Simulation summary

compound & case & method & remark & initial-state O 1s binding-energy shift (relative to its element's mean in the defect-free film) [eV] & initial-state O 1s binding-energy shift (relative to the same atom without the defect) [eV] \\
\hline
low-density amorphous InGaZnO$_{4}$ (4.75 g/cm³) & O atom (bonded to 1 In, 1 Ga and 1 Zn; 3.86 Å from the defect) at an O vacancy (charge +2; the missing O was bonded to 1 In, 1 Ga and 1 Zn; nearest metals Zn at 2.3 Å, In at 3.3 Å, Ga at 3.3 Å and In at 3.6 Å) & r2SCAN & not checked against measurements; a learned potential made the glass; without the cell's charged background, about 0.2 eV higher per unit of positive charge; with the core hole its sign may differ & -0.37 & 0.16 \\
In-Ga-Zn oxide (amorphous, 4:2:3 metal atomic ratio) & O atom (bonded to 1 In and 2 Ga; 2.86 Å from the defect) at interstitial H (charge -1; as H on metal; nearest metals In at 1.9 Å, In at 1.9 Å, Ga at 2.8 Å, Ga at 2.9 Å and In at 3.2 Å) & r2SCAN & not checked against measurements; a learned potential made the glass; usually not the lowest form at this charge; without the cell's charged background, about 0.2 eV higher per unit of positive charge; with the core hole its sign may differ & 0.04 & 0.04 \\